First-principles data

r2SCAN predicts that MnScZrF9 (P3m1) has a mean atomic volume of 17.1 A^3/atom. PBE gives Cs5GdS4 (I222) a mean atomic volume of 46.2 A^3/atom. r2SCAN+rVV10 gives RuOCl2F (C2/m) a mean atomic volume of 18.4 A^3/atom. PBE predicts that CsMnPt2 (I-42d) has a mean atomic volume of 28.1 A^3/atom.